Computed values

Calculations on amorphous Al3Li (melt-quenched) with PBEsol (remark: a learned potential made the glass) yield a typical spacing between each lithium atom and the closest other lithium atom of 2.84 Å, a typical d(Li–nearest Al) of 2.73 Å and a typical spacing between each aluminum atom and the closest other aluminum atom of 2.68 Å.